Simulation summary

1. Mg4LaZn8 (C2/m, monoclinic): DFT (r2SCAN) electronic density of states near the Fermi level (within about 0.4 eV) 0.275 states/eV per atom
2. Ta8Ga2AlGeC4 (Imm2, orthorhombic): DFT (PBEsol) E_f -0.56 eV atom⁻¹
3. Si4AsN3O2 (P1, triclinic): B3LYP optical transition energy (median) 9.560 eV
4. ScRhNi4 (F-43m): DFT (PBEsol) a-axis length 6.650 Å
5. Hf6GaBi2 (P-62m, hexagonal), neutral Bi vacancy defect (VBi), 27-atom supercell: DFT (r2SCAN) average outward displacement of the defect's nearest neighbors -0.068 Å, largest host-atom relaxation distance 0.179 Å
6. alpha-elemental tin (311) surface, 5.9-Å-thick slab passivated with hydrogen: DFT (r2SCAN) electron affinity χ 3.56 eV
7. Ga2NAs (11-20) surface (R3m, rhombohedral), 3.6 Å thick film: DFT (LDA) E_vac − E_VBM 5.68 eV
8. KZnScCl6 (C2): hybrid DFT (HSE06) a-axis length 6.474 Å, length of lattice vector b 11.22 Å, length of lattice vector c 6.988 Å, density ρ 2.369 g/cc, average nearest-neighbor distance ⟨d_NN⟩ 2.559 Å, average distance between Sc and its 6 nearest neighbours 2.497 Å
9. LaPtGe2 (001) surface (Cmcm, orthorhombic), 11.0 Å thick film: DFT (r2SCAN) work function φ 3.85 eV
10. In2STe2 (100) surface (Imm2, orthorhombic), 6.5 Å thick film: HSE12 E_vac − E_VBM 6.36 eV
11. L12 TaCo3 (311) surface (Pm-3m, cubic), 4.3 Å thick film: hybrid DFT (HSE06) theoretical band gap E_g 0.00 eV
12. NaPb2O6I (P21/c, monoclinic), F substitutional on O (FO) (site 3 of 3), 1/24 substitution: SevenNet-0 (machine-learned potential) ΔE_sub -1.37 eV
13. MoSeTe (Imm2, orthorhombic), Bi substitutional on Se (BiSe) (site 2 of 2), 1/8 substitution: BEEF-vdW (remark: doubtful: the moment doesn't fit the electron count, so bands are partly filled on this k-mesh) net μ_spin per cell 0.745 Bohr magnetons, maximum spin magnetic moment on a single atom 0.139 Bohr magnetons
14. CaNiSiGe2 (I4mm, tetragonal): MACE-MPA-0 (machine-learned potential) (remark: without LO-TO splitting) highest optical phonon frequency at Γ 311 cm^-1
15. FeTi2Si2 (100) surface (P4/mbm, tetragonal), 12.0 Å thick film: DFT (r2SCAN) (remark: doubtful) electronic density of states near the Fermi level (within about 0.2 eV) 0.583 states/eV per atom, spin polarisation near the Fermi level -11.97 %, maximum spin magnetic moment on a single atom 2.653 Bohr magnetons
16. InGa7PSb7 (Cm, monoclinic), Al substitutional on Ga (AlGa) (site 6 of 7), 1/14 substitution: r2SCAN+rVV10 theoretical widest DOS gap near the Fermi level E_F 0.516 eV, theoretical ε(lowest unoccupied) − ε(highest occupied) 0.516 eV
17. HfN (P63/mmc), (10-10) surface, 13.5 Å film: DFT (r2SCAN) work function φ 3.94 eV; vs expt.: HfN (Fm-3m): work function = 3.7 eV
18. Sr2Rh4BiSb3 (C222, orthorhombic): DFT (PBEsol) a-axis length 6.423 Å, length of lattice vector b 6.443 Å, length of lattice vector c 10.67 Å
19. Ba8LaYO10 (P4, tetragonal): WC (remark: doubtful: it includes the strain energy of another functional's geometry) E_f -2.83 eV atom⁻¹
20. USi2 (I41/amd), (100) surface, 5.8 Å film: r2SCAN+SOC work function φ 3.69 eV; vs expt.: USi2 (phase not stated): work function = 3 eV (thermionic emission)
21. BaIrSbO6 (11-20) surface (P312, trigonal), 10.6 Å thick film: BLYP electron affinity χ 4.76 eV
22. antiperovskite Sm3AlC: hybrid DFT (HSE06) electronic density of states near the Fermi level (within about 0.4 eV) 0.551 states/eV per atom, spin polarisation near the Fermi level 4.33 %, maximum spin magnetic moment on a single atom 5.024 Bohr magnetons
23. wurtzite GaAs (P63mc), Ti substituting for Ga, 1 in 24: DFT (r2SCAN) net μ_spin per cell 1 Bohr magnetons, maximum spin magnetic moment on a single atom 0.809 Bohr magnetons
24. Li3H3N2 (Pm), neutral H vacancy (site 1 of 2), 32-atom cell: DFT (r2SCAN) net μ_spin per cell 1 Bohr magnetons, maximum spin magnetic moment on a single atom 0.554 Bohr magnetons